Computed values

Crystal & Space group & System & Method & Result \\
\hline
silicon carbide & No. 65 & at 8 GPa & r2SCAN+D3(BJ) & longest center-to-vertex distance in the C coordination polyhedron 1.364 Å; relative change in volume ΔV/V$_0$ -6.494 % \\
monoclinic silver carbonate & - & at 10 GPa & r2SCAN meta-GGA & longest center-to-vertex distance in the C coordination polyhedron 1.294 Å; relative change in volume ΔV/V$_0$ -12.18 % \\
Ta$_6$C$_5$ & No. 12 & biaxial ε$_∥$ = -1%, (001) plane & r2SCAN meta-GGA & longest center-to-vertex distance in the C coordination polyhedron 2.241 Å; (001) out-of-plane strain 0.742 % \\
PbSi$_3$CGe$_3$ & No. 25 & biaxial ε$_∥$ = +3.6%, (100) plane & r2SCAN meta-GGA & longest center-to-vertex distance in the C coordination polyhedron 1.930 Å; (100) out-of-plane strain -1.292 % \\